Task: estimate the MACE-MPA-0 (machine-learned potential) result for simple cubic germanium.
Answer: bulk modulus 63 GPa
When Ge (phase not stated) is measured, the bulk modulus is 76.8 GPa (single crystal, 73 K, from single-crystal stiffnesses).

Q: What does GFN1-xTB (tight binding) give for InGa4AlN6 (P3m1, no. 156)?
A: The bulk modulus is 95 GPa.

Q: What does MACE-MPA-0 (machine-learned potential) give for TiN (titanium(III) nitride) (P6_3/mmc, no. 194) (using the ZrN cell parameters)?
A: The bulk modulus is 68 GPa.
In experiments on unstrained TiN (cubic, Fm-3m), the bulk modulus is 325 GPa.

Q: What does EAM (force field) give for L12 AgPt3 (Pm-3m, no. 221)?
A: The bulk modulus is 258 GPa.